Calculated properties

crystal, case, method, remark, result
α-cristobalite SiO2(101) with 4.9 single silanols per nm², "reaction O-SiHMe(OEt)* + H2O → O-SiHMe(OH)* + EtOH (co-reactant's ligand exchange; following O-H* + SiHMe(OEt)2 → O-SiHMe(OEt)* + EtOH; the grafted Si is bonded to one O of the surface), 1.63 nm² cell", rev-vdW-DF2//r2SCAN+rVV10, r2SCAN+rVV10 missed its lab check on barriers; a higher saddle may lie on the way, E_a (from the adsorbed state) 1.15 eV; relative energy of the TS (separated reactants = 0) 0.42 eV; ΔE‡_rev (adsorbed products → TS) 1.17 eV
"Ge(100) (2×1) dimer surface, one SH and one H per dimer, SH on the same-side atom of successive dimers", "reaction S-H* + WF6 → S-WF5* + HF (first ligand exchange), 1.28 nm² simulation cell", rev-vdW-DF2//r2SCAN+rVV10, r2SCAN+rVV10 missed its lab check on barriers, activation barrier from the adsorbed state 0.98 eV; saddle-point energy relative to the separated reactants 0.74 eV; ΔE‡_rev (adsorbed products) 0.46 eV; overall energy barrier including desorption (largest rise from any state to a later one) 0.98 eV